Task: estimate the PBEsol+D3(BJ) result for Mg2Y6N [Fm-3m] ((001) plane strained biaxially by -0.8%).
Answer: average DOS within approximately ±0.2 eV of the Fermi level 1.147 states/eV per atom, strain energy 1.071 meV/atom and average in-plane normal stress (+ tensile, − compressive) -0.831 GPa

Task: estimate the r²SCAN result for BaMnAlIn2 [P4/mmm].
Answer: average DOS within approximately ±0.2 eV of the Fermi level 0.385 states/eV per atom

Q: What does BLYP give for Fe5Tl [P4/mmm]?
A: The average DOS within approximately ±0.2 eV of the Fermi level is 0.968 states/eV per atom, the near-EF spin polarization is -30.78 % and the largest atomic spin magnetic moment is 2.525 μB.

Q: What does BLYP give for Hf2Mo [C2/m]?
A: The average DOS within approximately ±0.2 eV of the Fermi level is 0.921 states/eV per atom.

Task: estimate the GGA-PBEsol result for NbFe2Al [P4/mmm].
Answer: average DOS within approximately ±0.2 eV of the Fermi level 0.511 states/eV per atom, average Fermi velocity 1.837 10⁵ m/s, Hill shear modulus 108.7 GPa, Young's modulus (Voigt–Reuss–Hill average) 278.6 GPa, elastic tensor component C11 361.6 GPa and elastic tensor component C12 148.6 GPa

Q: What does HSE give for SrCaIrPtSn4 [Amm2]?
A: The average DOS within approximately ±0.2 eV of the Fermi level is 0.302 states/eV per atom.

Q: What does r2SCAN+rVV10 give for FeIrNiGa [F-43m]?
A: The average DOS within approximately ±0.2 eV of the Fermi level is 0.864 states/eV per atom, the average Fermi velocity is 2.877 10⁵ m/s, the near-EF spin polarization is -57.14 % and the largest atomic spin magnetic moment is 3.236 μB.

Task: estimate the GGA-PBEsol result for Cu5AuSn2 [Amm2] (-1.5% biaxial strain in the (001) plane).
Answer: average DOS within approximately ±0.2 eV of the Fermi level 0.253 states/eV per atom, strain energy 3.106 meV/atom and average in-plane normal stress (+ tensile, − compressive) -2.225 GPa

Q: What does AM05 give for Nb4GaC2P [P-6m2] (at 4.5 GPa)?
A: The average DOS within approximately ±0.2 eV of the Fermi level is 0.367 states/eV per atom.

Q: What does r²SCAN give for La2Sb [I4/mmm] ((001) plane strained biaxially by +2.4%)?
A: The average DOS within approximately ±0.2 eV of the Fermi level is 1.306 states/eV per atom, the strain energy is 11.42 meV/atom and the average in-plane normal stress (+ tensile, − compressive) is 2.165 GPa.

Q: What does HSE give for Er3GaO [Pm-3m]?
A: The average DOS within approximately ±0.2 eV of the Fermi level is 0.506 states/eV per atom, the near-EF spin polarization is 10.73 % and the largest atomic spin magnetic moment is 3.035 μB.

Q: What does r2SCAN+SOC give for TiNbInC [P-3m1] (using the HfNbInC cell parameters)?
A: The average DOS within approximately ±0.2 eV of the Fermi level is 0.350 states/eV per atom.

Q: What does r2SCAN+rVV10 give for Sn2PSe2 [R-3m]?
A: The average DOS within approximately ±0.2 eV of the Fermi level is 0.220 states/eV per atom.

Task: estimate the GGA-PBEsol result for Ca2TiBiSe6 [R-3] (remark: doubtful: the average over energy may be far from the value at the Fermi level itself, and can even change the other way).
Answer: average DOS within approximately ±0.2 eV of the Fermi level 0.583 states/eV per atom

Q: What does GGA-PBEsol give for Gd2Zn2Cu [C2/m]?
A: The average DOS within approximately ±0.2 eV of the Fermi level is 0.934 states/eV per atom, the near-EF spin polarization is -6.24 %, the Hill shear modulus is 20.40 GPa, the Young's modulus (Voigt–Reuss–Hill average) is 55.70 GPa, the largest atomic spin magnetic moment is 7.088 μB and the Poisson's ratio (Voigt–Reuss–Hill average) is 0.365.

Q: What does OFR2 give for Sn2PbBi2 [I4/mmm]?
A: The average DOS within approximately ±0.2 eV of the Fermi level is 0.511 states/eV per atom.

Q: What does r²SCAN give for Mn3CoNi4 [P4/mmm] (+3% biaxial strain in the (001) plane)?
A: The average DOS within approximately ±0.2 eV of the Fermi level is 0.492 states/eV per atom, the near-EF spin polarization is -44.44 % and the largest atomic spin magnetic moment is 3.625 μB.

Task: estimate the mBEEF result for ordered Zr0.8Ti0.2N [C2/m] (using the Zr4TiO5 cell parameters).
Answer: average DOS within approximately ±0.2 eV of the Fermi level 0.376 states/eV per atom

Q: What does vdW-DF2 give for Zr2RuGe2 [P4/mbm] (under uniaxial strain of +1% in the [110] direction)?
A: The average DOS within approximately ±0.2 eV of the Fermi level is 0.344 states/eV per atom.

Task: estimate the r²SCAN result for Nb4Co3 [P6/mmm].
Answer: average DOS within approximately ±0.2 eV of the Fermi level 0.909 states/eV per atom, Hill shear modulus 113.9 GPa, Young's modulus (Voigt–Reuss–Hill average) 291.5 GPa, elastic tensor component C11 404.6 GPa, elastic tensor component C12 127.8 GPa and elastic tensor component C13 122.6 GPa

Task: estimate the r²SCAN result for Mg2HfPb [P4/mmm] (+2.25% shear deformation between [100] and [001]).
Answer: average DOS within approximately ±0.2 eV of the Fermi level 0.410 states/eV per atom, average Fermi velocity 6.416 10⁵ m/s, strain energy 1.753 meV/atom and shearing stress (τ) 1.125 GPa

Task: estimate the GGA-PBEsol result for rock-salt LaSb [Fm-3m].
Answer: average DOS within approximately ±0.2 eV of the Fermi level 0.153 states/eV per atom, average Fermi velocity 5.018 10⁵ m/s and energy difference ΔE with respect to the P4/mmm phase -227.5 meV/atom

Q: What does r2SCAN+D3(BJ) give for Ti2GaN [P63/mmc] (+2.25% uniaxial deformation along [0001], cell otherwise fixed)?
A: The average DOS within approximately ±0.2 eV of the Fermi level is 0.399 states/eV per atom, the strain energy is 6.153 meV/atom and the uniaxial tensile stress (negative in compression) is 6.755 GPa.

Q: What does r2SCAN+D3(BJ) give for InBi2 [P6/mmm]?
A: The average DOS within approximately ±0.2 eV of the Fermi level is 0.490 states/eV per atom.